1. polar orthorhombic (Pca21) Hf0.5Zr0.5O2 with Al on 3.12% of the cation sites, Sc on 3.12% of the cation sites and compensating vacancies on 1.56% of the O sites, stress-free, one quasi-random Hf15Zr15AlScO63 cell: r2SCAN+rVV10 (remark: not checked against measurements) lattice constant a 5.245 Å, b-axis lattice constant 5.038 Å, lattice constant c 5.070 Å
2. a random wurtzite Ga0.917Sc0.083N alloy: DFT (r2SCAN) lattice constant a 3.213 Å, lattice constant c 5.198 Å, mean Ga-N bond length 1.952 Å, mean N-Sc bond length 2.068 Å